Simulation summary

[DFT-PBE] Re₂B (Pnma): magnetic moment = 0.0 Bohr magnetons per atom
[DFT-r2SCAN] LiGdAl₂ (Fm3̄m): shear modulus G = 27 GPa, Young's modulus E = 68 GPa
[HSE06+D3] K₂BiO₂Cl (P2/c): V/N = 23 A^3/atom
[DFT-HSE06] Ba₆Hf₄O₁₃(OH)₂ (P1): formation energy from the elements = -3.1 eV/atom
[DFT-HSE06] hexagonal BaAl₂O₄ (P6₃): formation energy from the elements = -3.2 eV/atom; vs lab value: BaAl2O4 (hexagonal, P63): formation enthalpy -2324.2 kJ/mol (298 K)
[r2SCAN+U] Sr₃CoPtO₅ (C2/c): V/N = 15 A^3/atom
[DFT-HSE06] B₂O₂NH (Cc): computed minimum vertical gap between the valence and conduction bands = 8.26 eV, density = 3.09 g/cc
[G₀W₀@r2SCAN, before the exciton] BeSiO₃ (Aem2): computed G0W0 band gap without excitonic effects = 9.33 eV